Calculations on V₂PdZnO₆ in No. 8 with r2SCAN+U yield an energy of formation of -1.95 eV per atom.

With r2SCAN+rVV10, we obtain for SiAs2S5 in C2 an energy of formation of -0.32 eV per atom.

Calculations on ZrSe₂S in No. 62 with r2SCAN+rVV10 yield an energy of formation of -1.33 eV per atom.

With r2SCAN+rVV10, we obtain for In₂Cu₃Sb₄ in No. 140 an energy of formation of 0.16 eV per atom.

Calculations on Pt₃BaO₄ in No. 223 with r2SCAN yield an energy of formation of -1.07 eV per atom.

Calculations on Zn3InGaN4 in P1 with r2SCAN yield an energy of formation of -0.16 eV per atom.

With r2SCAN+rVV10, we obtain for SnNiTe₃ in No. 8 an energy of formation of -0.24 eV per atom.

Calculations on Sc₂MnBaS₅ in No. 58 with r2SCAN yield an energy of formation of -2.04 eV per atom.

With r2SCAN+rVV10, we obtain for Zn₃Mn₂Sb₄ in No. 6 an energy of formation of -0.07 eV per atom.

With r2SCAN+U, we obtain for Cr₃O₈ in No. 132 an energy of formation of -1.52 eV per atom.

With r2SCAN, we obtain for BiY₂SrSe₆ in No. 7 an energy of formation of -1.69 eV per atom.

With r2SCAN, we obtain for Cr9Si7 in P312 an energy of formation of -0.15 eV per atom.

Calculations on WZnN₂ in No. 186 with r2SCAN yield an energy of formation of -0.42 eV per atom.

Calculations on TlFeO3 in P63/mmc with r2SCAN+rVV10 yield an energy of formation of -1.26 eV per atom.

With r2SCAN+rVV10, we obtain for NbRhF₈ in No. 2 an energy of formation of -2.73 eV per atom.

With r2SCAN+U, we obtain for MgCu₃Si₄O₁₂ in No. 2 an energy of formation of -2.41 eV per atom.

Calculations on IrSn₂O₆ in No. 58 with r2SCAN+rVV10 yield an energy of formation of -1.57 eV per atom.

Calculations on AgZrO3 in P21/c with r2SCAN yield an energy of formation of -2.27 eV per atom.

With r2SCAN, we obtain for AgGeF₃ in No. 1 an energy of formation of -1.91 eV per atom.

With r2SCAN, we obtain for Tl2MoO6 in I41/a an energy of formation of -1.33 eV per atom.

With r2SCAN+rVV10, we obtain for PdSiSe₃ in No. 65 an energy of formation of -0.43 eV per atom.

With r2SCAN, we obtain for ordered Ba₀.₅Sr₀.₅PbSn in No. 10 an energy of formation of -0.61 eV per atom.

With r2SCAN+U+rVV10, we obtain for Cr₃Si₄O₁₂ in No. 1 an energy of formation of -2.72 eV per atom.

Calculations on SnFe₄Nb₂Ti in No. 123 with r2SCAN yield an energy of formation of -0.03 eV per atom.